Simulation summary

compound; space group; case; functional; remark; result
Mg2Sr2SiGe; P4mm, tetragonal; point defect Zn_Mg, 1 of 8 replaced; MACE-MPA-0 (machine-learned potential); -; substitution energy 0.26 eV
RuHf2Si2; C2/m, monoclinic; point defect Mn_Ru, 1 of 6 replaced; AM05; -; D(E) averaged from about 0.4 eV below to about 0.4 eV above EF 0.506 states/eV per atom
In2GaBNP3; P1; -; DFT (r2SCAN); -; "calculated density 4.933 g/cc; average distance from each atom to its closest neighbor 1.968 Å; length of lattice vector a 5.289 Å; lattice constant b 5.308 Å; c-axis length 6.135 Å; average nearest-neighbor distance for gallium atoms 1.998 Å"
InGaSb2; I-42d; Zn substituting for In, 1 in 8; DFT-LDA; doubtful: it includes the strain energy of another functional's geometry; substitution energy 0.32 eV
Al7Ag5; Pm, monoclinic; neutral point defect V_Al (site 1 of 5), 24-atom simulation cell; DFT (r2SCAN); -; "avg. 1NN radial relaxation around the defect (+ outward, − inward) -0.033 Å; max. displacement of host atoms 0.071 Å"
AlAu2 (001) surface; Pnma, orthorhombic; film thickness 4.4 Å; hybrid DFT (HSE06); doubtful: it includes the strain energy of another functional's geometry; surface energy γ 1.13 J/m²
AlB2-type TaB2; -; -; rMS-RPBEl; -; D(E) averaged from about 0.4 eV below to about 0.4 eV above EF 0.308 states/eV per atom
SrCrF4; I4/mcm; O substituting for F, 1 in 16; DFT (PBEsol); -; "M_tot per cell 15 μB; maximum local spin moment 3.151 μB"